Computed values

Hg2GeSe4 in I-42m; hybrid DFT (HSE06); theoretical smallest direct gap 1.418 eV; median ħω of optical transitions 5.013 eV [expt.: Hg2GeSe4 (low-temperature tetragonal, I-4): band gap = 1.17 eV]
Cr3Mo3Si2 in R-3, +2% uniaxial strain along [1-100]; DFT (r2SCAN); electronic density of states near the Fermi level (within about 0.4 eV) 0.602 states/eV per atom; energy difference ΔE with respect to the unstrained lattice 5.348 meV/atom; σ (uniaxial, tension positive) 6.598 GPa
C3H6MoN2O6 in P21/m, at 4.5 GPa; r2SCAN+rVV10 (remark: doubtful); electron band mass 9.10 m₀
Mg2PdAl in P4/mmm; OFR2; volume 17 Å³ per atom
Pb3Zn4S7 in Cm; DFT (r2SCAN); volume 25 Å³ per atom
Ti2Cu3 in Cmcm, +4.5% shear strain between [001] and [100]; DFT-PBEsol; magnetization M 0.2 Bohr magnetons per atom
Ga2BPAs2 in Imm2, +1% biaxial strain in the (001) plane; DFT (LDA); harmonic average of the effective mass of holes over crystal directions 0.176 m₀; energy difference ΔE with respect to the unstrained lattice 1.864 meV/atom; mean biaxial stress (tension positive) 1.615 GPa
RuNi3Ge2Si2 in Amm2; DFT-PBEsol; electronic density of states near the Fermi level (within about 0.2 eV) 0.203 states/eV per atom
CsMnC3N3 in Fm-3m, -2.25% uniaxial strain along [111]; DFT-PBEsol; a-axis lattice constant 9.956 Å; mass density 3.582 g/cm^3; mean nearest-neighbour distance 1.563 Å; min. N–1NN distance 1.186 Å; distance from nitrogen to the furthest atom in its first coordination sphere 1.186 Å; average transverse strain 1.002 %
Cd3HgS4 in Amm2, +0.75% biaxial strain in the (010) plane; hybrid DFT (HSE06); distance from mercury to the furthest atom in its first coordination sphere 2.628 Å; ε⊥ (normal to the (010) plane) -0.904 %
In3GaTe2S2 in F222, at 6 GPa; DFT-PBEsol (remark: doubtful: the k-mesh, or the interpolation on it, may be too coarse); volume 23 Å³ per atom
NiBiNO in P4/nmm, at 12 GPa; DFT (r2SCAN); (V − V0)/V0 -8.665 %